First-principles data

Calculations on Ge2 Lu1 in Cmmm (+2% (100) biaxial strain) with DFT-PBEsol yield a mean atomic volume of 20 Å^3/atom.

Calculations on Co1 P2 Zr1 in P4/nmm (uniaxially strained by +2% along [001]) with DFT-PBE yield a mean atomic volume of 15 Å^3/atom.

Calculations on N2 V1 W1 in Pmm2 with DFT-PBEsol yield an electronic density of states near the Fermi level (within about 0.2 eV) of 0.459 states/eV per atom and a ⟨vF⟩ of 3.979 10⁵ m/s.

Calculations on Ti5C2N3 in C2/m (+1% biaxial strain in the (001) plane) with LAK yield an electronic density of states near the Fermi level (within about 0.2 eV) of 0.336 states/eV per atom.

Calculations on ordered SnS0.5Te0.5 in Cm (uniaxially strained by -1% along [100]) with PW91 yield a mean atomic volume of 29 Å^3/atom.

With DFT-PBE, we obtain for GeHf2N4 in Pm a computed E_gap of 1.3 eV.

Calculations on antifluorite K2OsBr6 ([001] axis strained by +2%, remaining dimensions unchanged) with PET-OMat-S (machine-learned potential) yield an E_strained − E_unstrained of 0.654 meV per atom and a longitudinal stress in uniaxial tension (+) or compression (−) of 0.296 GPa.

With DFT (LDA), we obtain for SnHg3Se3Te in P4mm a mean atomic volume of 24 Å^3/atom.

With PBEsol+D3(BJ), we obtain for 2H-CuAlO2 (+1.2% (0001) biaxial strain) a computed E_gap of 2.0 eV.

With WC, we obtain for Cr2HfZrN4 in Cmmm (-3% biaxial strain in the (001) plane) a magnetic moment of 0.7 μ_B/atom.

Calculations on O3 W1 in Pm-3m with PBE+rVV10L (remark: without LO-TO splitting) yield an ω_max(Γ) of 569 cm⁻¹.

Calculations on a sheet of SnGeSb4Te8 (+1% uniaxial strain along a shortest lattice vector) with HSE03 yield an E_vac − E_VBM of 5.0 eV.

Calculations on Co1 Ge1 Mn1 in P63/mmc with DFT-PBEsol yield a formation energy of -0.2 eV/atom.

With DFT-HSE06, we obtain for Ba2GaVO6 in Pmm2 a computed E_gap of 2.3 eV.

Calculations on ordered W0.625Mo0.375 in P2 (at a pressure of 4 GPa) with rSCAN yield an electronic density of states near the Fermi level (within about 0.2 eV) of 0.457 states/eV per atom.

Calculations on PtPdFe2 in P4mm with PET-OMat-S (machine-learned potential) yield a mean atomic volume of 14 Å^3/atom.

Calculations on H1 Si1 in P-3m1 (-3% (0001) biaxial strain) with HSE06@PBE yield a computed min. direct gap of 3.074 eV.

Calculations on ordered W0.5Mo0.5Al5 in P312 with PET-OMAD-S (machine-learned potential) yield a minimum optical phonon frequency ω_min at the Γ point (imaginary modes negative) of 127.1 cm⁻¹.

With PBEsol+D3(BJ), we obtain for Ag3 Li1 in Pm-3m (remark: without LO-TO splitting) an ω_max(Γ) of 342 cm⁻¹.

With PET-MAD-S 1.6 (machine-learned potential), we obtain for Mg3 Pb1 Se2 Te2 in R3m a polycrystalline shear modulus in the Voigt-Reuss-Hill approximation of 30.17 GPa, an E_VRH of 75.62 GPa, a C11 of 87.40 GPa, a C12 of 31.66 GPa, a C13 of 32.28 GPa and a C33 of 92.78 GPa.

Calculations on Al in Fm-3m with DFT-PBE yield a bulk modulus B0 of 78 GPa. Measurements on it find a bulk modulus of 72 GPa (approximate value).

With DFT-PBEsol, we obtain for Cr2 Cu1 In1 Se6 in R3 a mean atomic volume of 20 Å^3/atom.

Calculations on wurtzite Si0.5Ge0.5 in P63mc with PET-OMat-S (machine-learned potential) yield a mean atomic volume of 22 Å^3/atom.

With DFT-PBEsol, we obtain for ordered Sr0.75Ca0.25F2 in Pm-3m (remark: doubtful: it includes the strain energy of another functional's geometry) a formation energy of -3.9 eV/atom.

With SevenNet-l3i5 (machine-learned potential), we obtain for MoNbVSi6 in P2 a polycrystalline shear modulus in the Voigt-Reuss-Hill approximation of 64.44 GPa and an E_VRH of 173.3 GPa.

With DFT-PBEsol, we obtain for wurtzite AlN in P63mc a minimum optical phonon frequency ω_min at the Γ point (imaginary modes negative) of 235.8 cm⁻¹, a direction-averaged optical dielectric constant of 4.531, an orientationally averaged refractive index in the long-wavelength limit of 2.129 and a birefringence n∥ − n⊥ relative to the optic axis of 0.054. Measurements on AlN (P63mc) find an electronic permittivity of 4.6 and a refractive index of 2.15 (wurtzite, 300 K, infrared).

With DFT-PBE, we obtain for Bi1 Mn2 O6 Sc1 in R3 ((0001) biaxial strain, ε∥ = -2.4%, ε⊥ = 0) (remark: doubtful) an E_strained − E_unstrained of 18.30 meV per atom.

Calculations on Al1 C6 Ta8 Ti1 in P-6m2 (uniaxially strained by -2% along [11-20]) with DFT-PBE yield a mean atomic volume of 13 Å^3/atom.

Calculations on Mo1 S3 Se5 W3 in Cm (-1.6% (100) biaxial strain) with PBE+D3(BJ) yield a lattice parameter a of 25.85 angstrom, a b lattice parameter of 3.179 angstrom, a unit-cell parameter c of 5.505 angstrom, a mass density of 8.553 g/cc, a ⟨dNN⟩ of 2.450 angstrom and a minimum distance from S to its nearest neighbors of 2.395 angstrom.

With HSE06@PBE, we obtain for Cl1 Rb1 in P63/mmc a computed E_gap of 5.8 eV. As measured, Cl1 Rb1 (Fm-3m) has a band gap of 8.3 eV.

With DFT-r2SCAN, we obtain for Ca1 Cu1 F6 V1 in P-31c a magnetic moment of 0.2 μ_B/atom.

With DFT-PBEsol, we obtain for N6 Nb5 Zr1 in C2/m a computed E_gap of 0.0 eV.